First-principles data

crystal	case	method	remark	⁶⁷Zn quadrupolar coupling constant C_Q [MHz]
amorphous InGaZnO4	Zn atom (bonded to 4 O; 3.45 Å from the defect) at an O vacancy (charge 0; the missing O was bonded to 2 In and 2 Zn; nearest metals In at 1.7 Å, Zn at 1.8 Å, In at 2.4 Å, Ga at 3.0 Å and Zn at 3.5 Å)	LAK on r2SCAN geometries	such values missed their lab check; a learned potential made the glass; includes a lasting rearrangement of the glass	36.5